DFT results

Na5LiS3 in Imm2; DFT (PBEsol); transverse sound velocity vt of the polycrystalline aggregate: 2.823 km s⁻¹; Debye temperature ΘD from the average sound velocity: 336.0 K
ordered Mg2Sn0.75Ge0.25 in Pm-3m; PET-OMAD-S (machine-learned potential); transverse sound velocity vt of the polycrystalline aggregate: 2.670 km s⁻¹; Debye temperature ΘD from the average sound velocity: 303.5 K
Ca4S3O in Pm-3m; DFT (PBEsol); transverse sound velocity vt of the polycrystalline aggregate: 4.108 km s⁻¹; Debye temperature ΘD from the average sound velocity: 493.9 K
TaAl2B6 in R-3m; DFT (PBEsol); transverse sound velocity vt of the polycrystalline aggregate: 4.772 km s⁻¹; Debye temperature ΘD from the average sound velocity: 765.8 K